Calculated properties

According to r2SCAN + SOC, C6H14AgClN2O4 (space group P21/m) has a spin-orbit-induced spin splitting in the valence band of 0.00 meV, a k-linear spin-splitting coefficient of the valence band of 0.00 eV Å, a conduction-electron spin splitting of 0.00 meV and a spin-splitting coefficient αCB of 0.00 eV Å.
At the r2SCAN + SOC level, ZnSr2SbP (space group Cmc21, #36) shows a spin-orbit-induced spin splitting in the valence band of 13 meV, a k-linear spin-splitting coefficient of the valence band of 0.64 eV Å and a conduction-electron spin splitting of 6 meV.
According to r2SCAN + SOC, PaLaCa2S6 (space group R3, #146) has a spin-orbit-induced spin splitting in the valence band of 30 meV, a conduction-electron spin splitting of 37 meV and a spin-splitting coefficient αCB of 0.15 eV Å.
At the r2SCAN + SOC level, C18H20Ag2N8 (space group P-1, #2) shows a spin-orbit-induced spin splitting in the valence band of 0.00 meV, a k-linear spin-splitting coefficient of the valence band of 0.00 eV Å, a conduction-electron spin splitting of 0.00 meV and a spin-splitting coefficient αCB of 0.00 eV Å.
At the r2SCAN + SOC level, C32H30N4O4 (space group P-1) shows a spin-orbit-induced spin splitting in the valence band of 0.00 meV, a k-linear spin-splitting coefficient of the valence band of 0.00 eV Å, a conduction-electron spin splitting of 0.00 meV and a spin-splitting coefficient αCB of 0.00 eV Å.
At the r2SCAN + SOC level, V2AlAcO8 (space group P-3m1, #164) shows a spin-orbit-induced spin splitting in the valence band of 0.00 meV, a k-linear spin-splitting coefficient of the valence band of 0.00 eV Å, a conduction-electron spin splitting of 0.00 meV and a spin-splitting coefficient αCB of 0.00 eV Å.
According to r2SCAN + SOC, HgAs2O6 (space group P-31m) has a spin-orbit-induced spin splitting in the valence band of 0.00 meV, a k-linear spin-splitting coefficient of the valence band of 0.00 eV Å, a conduction-electron spin splitting of 0.00 meV and a spin-splitting coefficient αCB of 0.00 eV Å.
According to r2SCAN + SOC, Ag3Sb3O14P2 (space group P21/c, #14) has a spin-orbit-induced spin splitting in the valence band of 0.00 meV, a k-linear spin-splitting coefficient of the valence band of 0.00 eV Å, a conduction-electron spin splitting of 0.00 meV and a spin-splitting coefficient αCB of 0.00 eV Å.
According to r2SCAN + SOC, InSr3P3 (space group Cmce, #64) has a spin-orbit-induced spin splitting in the valence band of 0.00 meV, a k-linear spin-splitting coefficient of the valence band of 0.00 eV Å, a conduction-electron spin splitting of 0.00 meV and a spin-splitting coefficient αCB of 0.00 eV Å.
At the r2SCAN + SOC level, Sc2YIO8 (space group Cmmm, #65) shows a spin-orbit-induced spin splitting in the valence band of 0.00 meV, a k-linear spin-splitting coefficient of the valence band of 0.00 eV Å, a conduction-electron spin splitting of 0.00 meV and a spin-splitting coefficient αCB of 0.00 eV Å.
At the r2SCAN + SOC level, C2H4N4O2S2 (space group P21/c, #14) shows a spin-orbit-induced spin splitting in the valence band of 0.00 meV, a k-linear spin-splitting coefficient of the valence band of 0.00 eV Å, a conduction-electron spin splitting of 0.00 meV and a spin-splitting coefficient αCB of 0.00 eV Å.
According to r2SCAN + SOC, C9H10N4O2 (space group P-1, #2) has a spin-orbit-induced spin splitting in the valence band of 0.00 meV, a k-linear spin-splitting coefficient of the valence band of 0.00 eV Å, a conduction-electron spin splitting of 0.00 meV and a spin-splitting coefficient αCB of 0.00 eV Å.
According to r2SCAN + SOC, Ag3Mg2SbO6 (space group P3112) has a spin-orbit-induced spin splitting in the valence band of 0.00 meV and a conduction-electron spin splitting of 0.00 meV.
According to r2SCAN + SOC, CsGaH3 (space group P-1) has a spin-orbit-induced spin splitting in the valence band of 0.00 meV, a k-linear spin-splitting coefficient of the valence band of 0.00 eV Å, a conduction-electron spin splitting of 0.00 meV and a spin-splitting coefficient αCB of 0.00 eV Å.
At the r2SCAN + SOC level, BaCu2S2 (space group P-3m1) shows a spin-orbit-induced spin splitting in the valence band of 0.00 meV, a k-linear spin-splitting coefficient of the valence band of 0.00 eV Å, a conduction-electron spin splitting of 0.00 meV and a spin-splitting coefficient αCB of 0.00 eV Å.
According to r2SCAN + SOC, C4H8N6 (space group P21/c) has a spin-orbit-induced spin splitting in the valence band of 0.00 meV, a k-linear spin-splitting coefficient of the valence band of 0.00 eV Å, a conduction-electron spin splitting of 0.00 meV and a spin-splitting coefficient αCB of 0.00 eV Å.